Calculated properties

1. the reaction SiCl3* → SiCl2* + Cl* on Si-terminated C49-TiSi2(021) (axes a < c < b): optB88-vdW//rev-vdW-DF2 (remark: the same calculation in rev-vdW-DF2 missed its lab check) activation barrier from the adsorbed reactant 0.42 eV
2. β-Si<sub>3</sub>N<sub>4</sub>(0001) carrying NH<sub>2</sub> at 6.0 per nm² and NH at 6.0 per nm², with 6.0 NH<sub>2</sub> per nm² converted to F, reaction NH2(surface) + 1/2 F2(g) → F(surface) + 1/2 N2(g) + H2(g), surface unit cell of 1.50 nm²: HSE06//r²SCAN+rVV10 (remark: not checked against measurements) mean reaction energy (from zero up to this coverage) -2.82 eV
3. amorphous Ta<sub>2</sub>O<sub>5</sub> surface with an OH density of 4.7 nm⁻², reaction HfCp2Cl2 → HfC10H10Cl* + Cl* (HfCp2Cl2 = dichlorobis(cyclopentadienyl)hafnium), 10 Pa gas pressure, 1.27 nm² cell: transition-state theory on r²SCAN+rVV10 (remark: this method missed its lab check on sticking probabilities; one patch of a glass that a learned potential made; other bonds change too; the product can fall back, so it assumes a further step that takes 1 s; the slab has a lower form; with estimated vibrations) log10 of the net rate per site in s⁻¹, ignoring competing reactions (150 °C) 2.1, log10 of the net rate per site in s⁻¹, ignoring competing reactions (250 °C) 0.6, log10 of the net rate per site in s⁻¹, ignoring competing reactions (350 °C) -1.9, log10 of the net rate per site in s⁻¹, ignoring competing reactions (450 °C) -3.6
4. a-SiCN:H with 39 at.% H (modeled as Si<sub>36</sub>N<sub>22</sub>C<sub>28</sub>H<sub>54</sub>), reaction Si-N + H2O → Si-OH + H-N of one molecule with one Si-N bond, one scissile bond of 1.79 Å chosen for a low-energy product, 4 N around the attacked Si, 3 Si around the leaving N at 112° and 127° to the scissile bond: transition-state theory on r²SCAN+rVV10 (remark: not checked against measurements; the glass is a bond-switching model; no tunnelling or back reaction) log10 of the prefactor in s⁻¹ (including the zero-point term, 900 °C) 13.5
5. B in the Σ = 5 (210) symmetric tilt boundary of fcc Rh, tilt axis [001], interstitial site, solute coverage 3.1 atoms/nm²: PBEsol + Landauer transport (remark: the same calculation in r2SCAN missed its lab check on pure metals' clean boundaries; may not be converged) specific resistance added to the clean boundary's 0.037 fΩ m², specific resistance 0.355 fΩ m², mean electron reflection probability 45.4 %, Landauer conductance per area 1.280 ×10¹⁵ S/m²
6. monoclinic zirconium(IV) oxide, N<sub>O</sub>, charge 0, spin 1/2, on the O site with 3 Zr at a mean 2.09 Å, about C1 symmetry, nucleus: O with 3 Zr at 2.05 to 2.16 Å, 2.83 Å from the atom with the most spin: r²SCAN on HSE06 geometries (remark: this charge is never the stable one; in a test radical the isotropic part was over 25% off the all-electron value) isotropic ¹⁷O hyperfine coupling a -10.1 MHz, axial ¹⁷O hyperfine coupling b (A∥ = a + 2b) -5.78 MHz
7. amorphous InGaZnO_x (In/Ga/Zn molar ratio 2/3/1), In atom (bonded to 6 O; 3.78 Å from the defect) at interstitial H (charge -1; as H on metal; nearest metals In at 1.8 Å, Ga at 1.8 Å, Zn at 2.8 Å, Ga at 3.0 Å and In at 3.1 Å): LAK on r²SCAN geometries (remark: such values missed their lab check, which had only other elements; a learned potential made the glass; usually not the lowest form at this charge) quadrupole coupling C_Q of ¹¹⁵In 189 MHz
8. an extra V atom in amorphous W2N, relaxed from the largest voids, mean over sites: r²SCAN (remark: a learned potential made the glass) Bader charge of V (at rest) 1.38 e, Bader volume of V (at rest) 8.9 Å³, magnetic moment of V (at rest) 0.3 μB, distance from V to its nearest atom (at rest) 1.94 Å
9. loss of one Br atom from adsorbed SiBr<sub>2</sub>I to the surface, forming SiBrI* and Br*, on Si-terminated NbSi<sub>2</sub>(10-12): rev-vdW-DF2 (remark: this method missed its lab check) activation barrier from the adsorbed reactant 0.25 eV
10. bare (110)-oriented W, band of the in-plane vibration of H bonded to three W (the lower in wavenumber of 2 such; one mode per cell) at the reacting site before the step Cl* + H* → HCl (earlier: HCl dissociates at a bond to H), 1.1 nm² supercell: GGA-PBEsol (remark: such values missed their lab check in r2SCAN+rVV10) harmonic wavenumber 794 cm-1
11. tetragonal (P42/nmc) ZrO2 with Lu on 6.25% of the cation sites and Ta on 6.25% of the cation sites, stress-free, one quasi-random Zr28Lu2Ta2O64 cell: r²SCAN+rVV10 (remark: this method missed its lab check) energy relative to the polar Pca21 phase 24.0 meV per formula unit
12. (dimethylamino)trimethylsilane adsorbed on clean Ni(111), non-dissociative adsorption, θ = 1.20 nm⁻²: r²SCAN+rVV10 (remark: this method missed its lab check) adsorption energy (negative if bound) -1.18 eV
13. elemental silicon (Si) [#227], Si-site B at the (111) ESF, 0 charge state, its own carrier present, heavy-doping regime: HSE06 on r²SCAN geometries (VASP) (remark: not checked against measurements; the cell has little or no gap) segregation energy (on the site nearest the fault plane, negative if bound) -0.049 eV
14. A-lanthanum sesquioxide, H<sub>i</sub>, M<sub>tot</sub> = 1 μ_B at q = 0, M<sub>tot</sub> = 0 μ_B at q = -1, metastable state at q = 0: r²SCAN + one-dimensional multiphonon theory with HSE06 coupling (remark: one charge is never the lowest (negative U); the host also self-traps holes; from an extrapolated curve; other routes probably dominate; near or past the s-wave limit, so it only shows fast capture; such values missed their lab check badly, and real capture can be far faster) direct multiphonon capture cross-section at 300 K (hole capture at charge -1) 3.1e-14 cm²
15. NMe3 adsorbed on bare RuAl(110), non-dissociative adsorption, θ = 1.00 nm⁻²: r²SCAN+rVV10 (remark: this method missed its lab check) adsorption energy (negative if bound) -1.26 eV
16. wurtzite Al<sub>0.75</sub>Sc<sub>0.25</sub>N doped with 2.08% Y on the cation sites, fully relaxed Al<sub>35</sub>Sc<sub>12</sub>YN<sub>48</sub> supercell, one special quasi-random structure: r²SCAN+rVV10 (remark: this method missed its lab check) electromechanical coupling kt² 15.8 %
17. 4H-carborundum [#186], C<sub>i</sub>, 4H polytype, charge +1, spin 1/2, about C1 symmetry, nucleus: Si with 4 C at 1.82 to 1.87 Å, 1.82 Å from the atom with the most spin: PBEsol on HSE06 geometries net spin on the atom (in its Voronoi cell) 0.028 electrons
18. amorphous InGaZnO_x (In/Ga/Zn molar ratio 1/3/2), O atom (bonded to 1 In, 1 Ga and 1 Zn; 3.58 Å from the defect) at interstitial H (charge +1; as a hydroxyl; nearest metals Zn at 2.4 Å, Zn at 2.5 Å, In at 2.6 Å, Zn at 2.7 Å and Zn at 3.0 Å): HSE06 on r²SCAN geometries (remark: such values missed their lab check; a learned potential made the glass) quadrupole coupling C_Q of ¹⁷O 4.37 MHz
19. step in which adsorbed CCHCHO and adsorbed O react to give adsorbed CCHCO and adsorbed OH on Ir(111): rev-vdW-DF2 C-H distance in the transition state (breaking bond) 1.51 Å, H-O distance in the transition state (forming bond) 1.11 Å, magnitude of the transition state's imaginary frequency (rigid slab) 699 cm-1, net Bader charge on the adsorbate in the transition state -0.84 e, zero-point correction to the forward barrier -0.20 eV
20. the gas-phase reaction B(NEt2)3 → B(NEt2)2 + NEt2: PBE0-D3(BJ) (remark: not checked against measurements) bond dissociation enthalpy at 298 K 427.7 kJ/mol, reaction entropy at 298 K and 1 bar 230 J/(mol K)
21. OH-terminated amorphous SiO<sub>2</sub> (4.1 OH nm⁻²), C atom (in a molecule with no bond to the surface; bonded to 3 H and C; 3.2 Å above the adsorbate-free surface's top heavy atom; one of 2 alike) of intact adsorbed GaEt3, adsorption density 0.69 nm⁻²: r²SCAN ΔSCF on r²SCAN+rVV10 geometries (remark: not checked against measurements; one small patch, and a learned potential made the glass; the surface is metastable, as it has a lower form) core-level C 1s binding-energy shift (relative to C bonded to 3 H and C in gaseous GaEt3) -1.04 eV, initial-state part of the C 1s shift (relative to C bonded to 3 H and C in gaseous GaEt3) -0.51 eV, final-state (screening) part of the C 1s shift (relative to C bonded to 3 H and C in gaseous GaEt3) -0.53 eV
22. Si<sub>0.5</sub>Ge<sub>0.5</sub>(100)-(2×1) surface with one H on each dimer atom, after F has replaced 4.9 H per nm², surface unit cell of 1.23 nm²: r²SCAN+rVV10 (remark: a rebuilt layer, which a real surface needn't reach; one random arrangement of the alloy; this method missed its lab check on level shifts) highest occupied level of the slab (relative to vacuum) -5.85 eV, lowest unoccupied level of the slab (relative to vacuum) -5.17 eV
23. amorphous In-Ga-Zn oxide (In:Ga:Zn = 2:2:1), O atom (bonded to 3 Ga and 1 Zn at 1.90 to 2.02 Å), defect-free, quenched sample 3: LAK on r²SCAN geometries (remark: such values missed their lab check; a learned potential made the glass) quadrupole coupling C_Q of ¹⁷O 2.10 MHz
24. an adlayer of (CH3)3CN on Si-terminated Mo3Si(110), 1.35 nm² cell: rev-vdW-DF2 work function (3.0 per nm²) 3.54 eV, mean Bader charge per adsorbate (3.0 per nm²) -1.22 e, work function (3.7 per nm²) 3.38 eV, mean Bader charge per adsorbate (3.7 per nm²) -1.08 e
25. polar Pca2₁ Hf<sub>0.5</sub>Zr<sub>0.5</sub>O<sub>2</sub> containing Ca on 6.25% of cation sites together with compensating O-site vacancies on 3.12% of O sites, zero stress, single Hf<sub>15</sub>Zr<sub>15</sub>Ca<sub>2</sub>O<sub>62</sub> SQS, single domain, axis 1 ∥ long axis, axis 3 ∥ P (fluorite reference): r²SCAN+rVV10 clamped-ion piezoelectric constant e33 0.55 C/m², internal-strain part of the piezoelectric constant e33 -1.75 C/m², clamped-ion elastic constant C33 420 GPa
26. amorphous In-Ga-Zn oxide (In:Ga:Zn = 2:1:2), O atom (bonded to 1 In, 1 Ga and 2 Zn; 3.93 Å from the defect) at interstitial H (charge -1; as a hydroxyl; nearest metals Zn at 2.4 Å, In at 2.5 Å, Zn at 2.7 Å, Zn at 2.7 Å and In at 2.9 Å): LAK on r²SCAN geometries (remark: such values missed their lab check; a learned potential made the glass; metals trap two of the electrons, and in HSE06 such forms are almost never as stable as charge +1; includes a lasting rearrangement of the glass) quadrupole coupling C_Q of ¹⁷O 1.16 MHz
27. gaseous MoF2Cl, name: chlorodifluoromolybdenum: binary-encounter-Bethe (BEB) theory on Hartree-Fock orbitals with an ωB97M-V threshold (remark: not checked against measurements; Hartree-Fock's electronic state may differ from DFT's) total electron-impact ionization cross section at 10 eV 0.0175 Å², total electron-impact ionization cross section at 12 eV 0.136 Å², total electron-impact ionization cross section at 15 eV 0.700 Å², total electron-impact ionization cross section at 20 eV 2.30 Å², total electron-impact ionization cross section at 30 eV 5.07 Å², total electron-impact ionization cross section at 50 eV 7.62 Å²
28. Mo(110) slab with a p(2×1) array of O adatoms in threefold-coordinated hollows (½ monolayer), C atom (in C2H5; bonded to 3 H and C) of reacted ZnEt2 (split into C2H5Zn (on Mo) and C2H5 (on Mo)), adsorption density 0.89 nm⁻²: PBEsol ΔSCF on r²SCAN+rVV10 geometries (remark: not checked against measurements; other products may be lower) core-level C 1s binding-energy shift (relative to C bonded to 3 H and C in gaseous ZnEt2, after adding the adsorbate-free surface's work function) -1.13 eV
29. the gas-phase dissociative electron attachment e⁻ + COCl2 → ClCO⁻ (as loosely held pieces) + Cl: CCSD(T)//ωB97X-D3(BJ) (remark: not checked against measurements) thermochemical threshold energy at 0 K -0.24 eV
30. second transition state in the aqueous cleavage of the Si-H bond of SiH(GeH3)F-H (a cluster model of SiGe) by HF, 3 further explicit waters, etchant at 1 mol/L, associative path; at this point: Si-H breaks and H transfer: ωB97M-V/SMD//B3LYP-D4 Si-H Wiberg bond order (bond to the leaving group) 0.38, intrinsic atomic orbital charge on the central Si 1.22 e, intrinsic atomic orbital charge on the leaving H -0.27 e
31. SiH<sub>2</sub>I<sub>2</sub> on (110)-oriented tetragonal MoSi<sub>2</sub> with a mixed Mo/Si terminating layer: rev-vdW-DF2 (remark: this method missed its lab check on binding energies) harmonic free energy of adsorption at 10 Pa (200 °C) -1.56 eV, harmonic free energy of adsorption at 10 Pa (300 °C) -1.30 eV, harmonic free energy of adsorption at 10 Pa (400 °C) -1.04 eV
32. wurtzite aluminium nitride [#186], V<sub>Al</sub>-H<sub>i</sub> pair, charge +1, spin 3/2, about Cs symmetry, nucleus: Al with 4 N at 1.87 to 1.88 Å, 1.88 Å from the atom with the most spin, mean of 2 alike, the lower in isotropic coupling's size of 2 such: HSE (remark: a state with opposed spins is lower; the ground state is unsure; the isotropic part lacks core polarization) isotropic ²⁷Al hyperfine coupling a -9.34 MHz, axial ²⁷Al hyperfine coupling b (A∥ = a + 2b) 0.42 MHz